We ran DD-PBE0 on HSE06 geometries on a germanium dopant on an aluminum site next to a germanium dopant on an aluminum site (GeAl–GeAl) in alpha-alumina (R-3c) (charge -1, spin 1/2, about C1 symmetry, nucleus: Ge with 6 O at 2.05 to 2.31 Å, part of the defect, 3.43 Å from the atom with the most spin) (remark: this charge is never the stable one) and found that its e²qQ/h of ⁷³Ge is -19.2 MHz and its N↑ − N↓ in the atom's Voronoi cell is 0.002 electrons. We ran PBEsol on HSE06 geometries on a germanium dopant on an aluminum site next to a scandium dopant on an aluminum site (GeAl–ScAl) in wurtzite aluminum nitride (charge 0, spin 1/2, about C1 symmetry, nucleus: Ge with 4 N at 1.89 to 1.97 Å, part of the defect and with the most spin) (remark: this charge is never the stable one) and found that its e²qQ/h of ⁷³Ge is -13.3 MHz and its N↑ − N↓ in the atom's Voronoi cell is 0.216 electrons. We ran DD-PBE0 on HSE06 geometries on a germanium-site vacancy next to a hydrogen interstitial defect (V<sub>Ge</sub>–H<sub>i</sub>) in hexagonal germanium dioxide (charge 0, spin 1/2, about C1 symmetry, nucleus: Ge with 4 O at 1.73 to 1.78 Å, 1.78 Å from the atom with the most spin) and found that its e²qQ/h of ⁷³Ge is -9.45 MHz and its N↑ − N↓ in the atom's Voronoi cell is -0.007 electrons. We ran PBEsol on HSE06 geometries on Ge on Zr's site next to a vacancy of O in monoclinic ZrO2 (P21/c) (charge +1, spin 1/2, on the O site with 3 Zr at a mean 2.09 Å, about C1 symmetry, nucleus: Ge with 4 O at 1.82 to 2.09 Å, part of the defect and with the most spin) (remark: this charge is never the stable one) and found that its e²qQ/h of ⁷³Ge is 19.8 MHz and its N↑ − N↓ in the atom's Voronoi cell is 0.415 electrons.